According to r²SCAN+U, NiTcSb2O6 (C2/c) (remark: without scattering by spins) has a lattice thermal conductivity along the a axis at 300 K from the Boltzmann transport equation with r2SCAN+U of 4.91 W/(m·K), a lattice thermal conductivity along the b axis at 300 K (BTE, r2SCAN+U) of 4.28 W/(m·K), a c-axis lattice thermal conductivity at 300 K from the Boltzmann transport equation with r2SCAN+U of 5.33 W/(m·K), a largest principal value of the r2SCAN+U BTE lattice thermal conductivity tensor at 300 K of 5.46 W/(m·K) and a κ_l,avg (300 K, isotopically pure, BTE, r²SCAN+U) of 4.78 W/(m·K).
At the r²SCAN+U level, Ba2Cu2O5 (Pna2_1) shows a lattice thermal conductivity along the a axis at 300 K from the Boltzmann transport equation with r2SCAN+U of 2.10 W/(m·K), a lattice thermal conductivity along the b axis at 300 K (BTE, r2SCAN+U) of 2.58 W/(m·K), a c-axis lattice thermal conductivity at 300 K from the Boltzmann transport equation with r2SCAN+U of 2.28 W/(m·K), a largest principal value of the r2SCAN+U BTE lattice thermal conductivity tensor at 300 K of 2.58 W/(m·K), a Λ_50 (r2SCAN+U phonon BTE, 300 K) of 37.3 nm and a κ_l,avg (300 K, isotopically pure, BTE, r²SCAN+U) of 2.34 W/(m·K).